[PBE] tetragonal Ti3Hf2C2N3 (I4/mmm): cell volume per atom = 10.9 Å^3/atom
[MACE-MPA-0 (machine-learned potential)] zinc-blende magnesium selenide (F-43m): cell volume per atom = 27.1 Å^3/atom